Computed values

crystal & functional & γ$_{int}$ [J m⁻²] \\
\hline
WIr on SiGe (110) & DFT (r2SCAN) & 0.62 \\
LaGa$_2$ on β-Ga$_2$O$_3$ (001) & DFT (r2SCAN) & -0.58 \\
ErSi on AlN(10-10) & DFT (r2SCAN) & 1.28 \\
HfZn$_2$ on AlGaN$_2$ (0001) & DFT (r2SCAN) & -0.84 \\
Ir on CdSe (0001) & DFT (r2SCAN) & 1.67 \\
Os on InAs (110) & DFT (r2SCAN) & 1.76 \\
ZrRh$_3$ on 4H-SiC (0001) & DFT (r2SCAN) & 0.86 \\
ZrB$_2$ on β-Ga$_2$O$_3$ (001) & DFT (r2SCAN) & 0.97 \\
ZrCu$_5$ on 4H-SiC (0001) & DFT (r2SCAN) & 1.43 \\
ErGa$_2$ on Ge (100) & DFT (r2SCAN) & 0.32 \\
La on diamond (100) & DFT (r2SCAN) & 2.03 \\
LaSi on AlGaAs$_2$ (001) & DFT (r2SCAN) & -0.46 \\